First-principles data

At the r2SCAN level, rhombohedral ScZn₃AlO₆ in R3m (-2.25% (112̄0) biaxial strain, out-of-plane dimension fixed) shows a strain-induced change in total energy of 15.28 meV/atom and a mean in-plane stress σ∥ (positive = tensile) of -9.806 GPa.
At the rev-vdW-DF2 level, monoclinic SnPt₂Se₆ in C2/m ([010] axis strained uniaxially by +1%) shows a strain-induced change in total energy of 0.797 meV/atom and a uniaxial stress σ (positive in tension) of 1.109 GPa.
According to PET-OMat-S+D3(BJ) (machine-learned potential), trigonal InGa₇Te₂Se₆ in P3m1 (+2.4% (0001) biaxial strain, out-of-plane dimension fixed) has a strain-induced change in total energy of 8.908 meV/atom and a mean in-plane stress σ∥ (positive = tensile) of 2.134 GPa.
At the MACE-MPA-0 (machine-learned potential) level, tetragonal Sc₄CoCu₃ in P4/mmm (-3.6% (001) biaxial strain, out-of-plane dimension fixed) shows a strain-induced change in total energy of 29.48 meV/atom and a mean in-plane stress σ∥ (positive = tensile) of -8.458 GPa.
According to PET-OMat-S (machine-learned potential), Ti2WSn in Cmcm (+1.5% shear strain between [010] and [001]) has a strain-induced change in total energy of 0.662 meV/atom and a shearing stress (τ) of 0.814 GPa.
According to r2SCAN, monoclinic Li₄SiGeS₆ in Cm ((001) plane strained biaxially by -1.5%) has a strain-induced change in total energy of 2.374 meV/atom and a mean in-plane stress σ∥ (positive = tensile) of -1.200 GPa.
At the PET-OMat-S (machine-learned potential) level, cubic Ta₃Sn in Pm3̄n ([111] axis strained uniaxially by +3%) shows a strain-induced change in total energy of 4.566 meV/atom and a uniaxial stress σ (positive in tension) of 2.908 GPa.
At the GFN1-xTB (tight binding) level, wurtzite indium phosphide in P6₃mc ((101̄0) plane strained biaxially by -1.6%) shows a strain-induced change in total energy of 4.969 meV/atom and a mean in-plane stress σ∥ (positive = tensile) of -1.868 GPa.
At the PET-OMat-S (machine-learned potential) level, hexagonal molybdenum phosphide in P6₃/mmc ((0001) plane strained biaxially by +1%) shows a strain-induced change in total energy of 2.177 meV/atom and a mean in-plane stress σ∥ (positive = tensile) of 2.386 GPa.
According to MACE-MPA-0 (machine-learned potential), rock-salt HfN in Fm-3m (-1.2% uniaxial strain along [111]) has a strain-induced change in total energy of 1.570 meV/atom and a uniaxial stress σ (positive in tension) of -3.650 GPa.
According to CHGNet 0.3.0 (machine-learned potential), Ni2In3 in P-3m1 (+2.4% uniaxial strain along [0001], other dimensions held) has a strain-induced change in total energy of 4.332 meV/atom and a uniaxial stress σ (positive in tension) of 2.879 GPa.
At the r2SCAN level, monoclinic In₅GaP₄Sb₂ in Cm (+1.6% (001) biaxial strain, out-of-plane dimension fixed) shows a strain-induced change in total energy of 5.666 meV/atom and a mean in-plane stress σ∥ (positive = tensile) of 2.031 GPa.
At the r2SCAN level, CoCu6Al7 in P2/m (+1.5% biaxial strain in the (001) plane, other dimensions held) shows a strain-induced change in total energy of 5.647 meV/atom and a mean in-plane stress σ∥ (positive = tensile) of 4.607 GPa.
At the PET-OMat-S (machine-learned potential) level, MnSO4 in Cmcm (-3.6% biaxial strain in the (001) plane) shows a strain-induced change in total energy of 13.65 meV/atom and a mean in-plane stress σ∥ (positive = tensile) of -4.756 GPa.
At the SevenNet-l3i5 (machine-learned potential) level, PdAl2 in Fm-3m (-1% biaxial strain in the (110) plane) shows a strain-induced change in total energy of 0.897 meV/atom and a mean in-plane stress σ∥ (positive = tensile) of -0.900 GPa.
At the rev-vdW-DF2 level, SiBi4Te7 in P-3m1 (+1.5% biaxial strain in the (0001) plane, other dimensions held) shows a strain-induced change in total energy of 3.947 meV/atom and a mean in-plane stress σ∥ (positive = tensile) of 1.248 GPa.
According to PET-OMAD-S (machine-learned potential), InGa4P2As3 in Imm2 (-4.5% biaxial strain in the (001) plane, other dimensions held) has a strain-induced change in total energy of 48.07 meV/atom and a mean in-plane stress σ∥ (positive = tensile) of -8.382 GPa.
At the PBEsol level, orthorhombic W₂Ru₅Ni in Amm2 (+2% (001) biaxial strain, out-of-plane dimension fixed) shows a strain-induced change in total energy of 25.07 meV/atom and a mean in-plane stress σ∥ (positive = tensile) of 14.05 GPa.
At the SG4 level, YZnAl in P63/mmc (-2.4% biaxial strain in the (0001) plane) shows a strain-induced change in total energy of 11.30 meV/atom and a mean in-plane stress σ∥ (positive = tensile) of -4.136 GPa.
According to MACE-MPA-0 (machine-learned potential), MgSc2N in P63/mmc (+1.5% biaxial strain in the (0001) plane) has a strain-induced change in total energy of 4.840 meV/atom and a mean in-plane stress σ∥ (positive = tensile) of 2.814 GPa.
According to PET-MAD-S 1.6 (machine-learned potential), Mo3Al2C in P4132 (+0.8% uniaxial strain along [111]) has a strain-induced change in total energy of 0.841 meV/atom and a uniaxial stress σ (positive in tension) of 2.568 GPa.
At the HISS level, monoclinic niobium diphosphide in C2/m ((010) plane strained biaxially by -3%) shows a strain-induced change in total energy of 44.43 meV/atom and a mean in-plane stress σ∥ (positive = tensile) of -14.62 GPa.
According to MACE-MPA-0 (machine-learned potential), MgCd4O5 in I4/m (+1% uniaxial strain along [100]) has a strain-induced change in total energy of 0.451 meV/atom and a uniaxial stress σ (positive in tension) of 1.105 GPa.
According to rev-vdW-DF2, tetradymite-type Sb₂SeTe₂ (shear strain of +1.8% between the [11̄00] and [0001] directions) has a strain-induced change in total energy of 0.735 meV/atom and a shearing stress (τ) of 0.409 GPa.
According to CHGNet 0.3.0+D3(BJ) (machine-learned potential), stibnite-type bismuth sulfide ([001] axis strained uniaxially by -2%) has a strain-induced change in total energy of 0.635 meV/atom and a uniaxial stress σ (positive in tension) of -0.411 GPa.
At the PET-OMat-S (machine-learned potential) level, Sc4PSeS2 in P2/m (-1% biaxial strain in the (100) plane) shows a strain-induced change in total energy of 1.714 meV/atom and a mean in-plane stress σ∥ (positive = tensile) of -1.454 GPa.
At the PBEsol level, tetragonal Sc₂ZnSb₄ in P4̄m2 ((001) plane strained biaxially by +0.8%) (remark: doubtful) shows a strain-induced change in total energy of 0.936 meV/atom.
At the rev-vdW-DF2 level, trigonal NbSn₂S₂Se₄ in P3m1 ((0001) plane strained biaxially by +2.4%) (remark: doubtful) shows a strain-induced change in total energy of 10.72 meV/atom.
According to PBEsol, trigonal SrCoPdO₆ in P3̄1m (uniaxial ε_[0001] = +2%, ε⊥ = 0) (remark: doubtful) has a strain-induced change in total energy of 1.472 meV/atom.
At the rev-vdW-DF2 level, Sb3S3O2 in I4/mmm (-4.5% biaxial strain in the (001) plane, other dimensions held) shows a strain-induced change in total energy of 64.01 meV/atom and a mean in-plane stress σ∥ (positive = tensile) of -13.00 GPa.
According to MACE-MPA-0+D3(BJ) (machine-learned potential), tetragonal Na₂TlNbO₄ in I4̄2m ((110) plane strained biaxially by +2%) has a strain-induced change in total energy of 1.299 meV/atom and a mean in-plane stress σ∥ (positive = tensile) of 0.611 GPa.
At the HSE06 level, triclinic Ba₄SnGe₃O₁₂ in P1 (+2% (001) biaxial strain, out-of-plane dimension fixed) (remark: doubtful: two programs disagree under PBEsol) shows a strain-induced change in total energy of 4.046 meV/atom.